Compound & System & Method & Remark & Result \\
\hline
CH3OH* → CH2OH* + H* step on an Ru(10-15) slab with 1.2 chd per nm² already adsorbed & 1.69 nm² cell, chd: 1,3-cyclohexadiene & r2SCAN+rVV10//rev-vdW-DF2 & the same calculation in rev-vdW-DF2 missed its lab check on clean surfaces' barriers & barrier height from the adsorbed reactant to the transition state 0.45 eV; reverse activation barrier from the separately adsorbed products 0.82 eV \\
reaction Zn(iPr-amd)(C2H5)* → Zn(iPr-amd)* + C2H5* on Co(0001) & iPr-amd: N,N'-diisopropylacetamidinate & RPBE//rev-vdW-DF2 & the reactant is unbound in this method, so this means little & barrier height from the adsorbed reactant to the transition state 0.72 eV \\
reaction Ti(N(CH3)2)2Cl2* → Ti(N(CH3)2)2Cl* + Cl* on Al-terminated Al3Ti(110) precovered with 17.1 Al per nm² & slab area 1.4 × 10⁻¹⁴ cm² per cell & RPBE//rev-vdW-DF2 & the reactant is unbound in this method, so this means little & barrier height from the adsorbed reactant to the transition state 0.16 eV \\
adsorbed Ir(acac)(CO)2 → adsorbed Ir(acac)(CO) + adsorbed CO on Ir(211) pre-covered by CH3 at 6.6 nm⁻² & 1.82 nm² cell, acac: acetylacetonate & rev-vdW-DF2 & this method missed its lab check on clean surfaces' barriers & barrier height from the adsorbed reactant to the transition state 0.08 eV; energy of the activated complex relative to the reactant in the gas phase -1.39 eV; transition-state energy relative to that on the clean surface, both referenced to the gas phase 2.94 eV \\
the reaction CH3NCH2* → CH2NCH2* + H* on Pt(111) & - & rev-vdW-DF2 & this method missed its lab check & barrier height from the adsorbed reactant to the transition state 0.73 eV; energy of the activated complex relative to the reactant in the gas phase -0.90 eV \\
bond cleavage in HCOOH* to yield CHOH* and O* on Mo(110) with an acetylacetonate adlayer of 2.3 ligands nm⁻² & 1.75 nm² cell, acac: acetylacetonate & RPBE//rev-vdW-DF2 & the layer has a lower arrangement that the search missed; the reactant is unbound in this method, so this means little; the top lies below the separated reactants or products & barrier height from the adsorbed reactant to the transition state -0.03 eV \\
reaction MoH2Cp2* → MoH2(cyclo[CCHCHCHCH])(Cp)* + H* on Mo/Si-terminated tetragonal MoSi2(110) & - & RPBE//rev-vdW-DF2 & - & barrier height from the adsorbed reactant to the transition state 0.61 eV; energy of the activated complex relative to the reactant in the gas phase -0.18 eV \\
SiH2I2* → SiHI2* + H* elementary reaction on Si-terminated PtSi ((011) facet, axes b < a < c) with an Si precoverage of 15.8 per nm² & slab area 1.58 × 10⁻¹⁴ cm² per cell & rev-vdW-DF2 & this method missed its lab check on clean surfaces' barriers; the search may have missed a lower arrangement of the layer & barrier height from the adsorbed reactant to the transition state 0.48 eV; energy of the activated complex relative to the reactant in the gas phase -0.15 eV \\
bond scission of adsorbed Zn(C2H5)2F that gives Zn(C2H5)2* and F* on tungsten (110) & - & r2SCAN+rVV10//rev-vdW-DF2 & the same calculation in rev-vdW-DF2 missed its lab check; an adsorbate has partly split; further bonds break past the saddle & barrier height from the adsorbed reactant to the transition state 0.10 eV \\
reaction Cu(P(CH3)3)(Cp)* → Cu(cyclo[CCHCHCHCH])(P(CH3)3)* + H* on Cu(111) & - & optB88-vdW//rev-vdW-DF2 & the same calculation in rev-vdW-DF2 missed its lab check & barrier height from the adsorbed reactant to the transition state 1.41 eV; energy of the activated complex relative to the reactant in the gas phase -0.45 eV \\
reaction Cu(hfac)(vtms)* → Cu(CF3C(O)CC(CF3)O)(vtms)* + H* on Al-terminated θ-CuAl2(001) precovered with 1.6 CH3CH(CH2)CH3 per nm² & 1.83 nm² cell, hfac: hexafluoroacetylacetonate, vtms: vinyltrimethylsilane, SiC5H12 & RPBE//rev-vdW-DF2 & the layer has a lower arrangement that the search missed & barrier height from the adsorbed reactant to the transition state 2.69 eV; energy of the activated complex relative to the reactant in the gas phase 1.66 eV \\
reaction HfCp2NCl* → HfCp2Cl* + N* on Hf/N-terminated HfN(100) & - & rev-vdW-DF2 & this method missed its lab check; only an estimate, as no saddle converged & barrier height from the adsorbed reactant to the transition state 2.49 eV \\